Computed values

compound; case; functional; remark; Hf 4f7/2 binding energy (referenced to the vacuum level of the adsorbate-free surface, calibrated to one measured line) [eV]
hydroxyl-terminated monoclinic HfO2 (-111) (terminal OH: 2.3 nm⁻², bridging OH: 2.3 nm⁻², H2O: 2.3 nm⁻²); "surface Hf atom (bonded to 7 O, and to O of the adsorbate; 2.3 Å below the adsorbate-free surface's top heavy atom) beside adsorbed atomic O, coverage 0.76 per nm²"; PBEsol ΔSCF on r2SCAN+rVV10 geometries; "its lab check passed, but had no case like this; its calibration, in a metal, may not carry over; less sure for a transition metal in a compound"; 20.76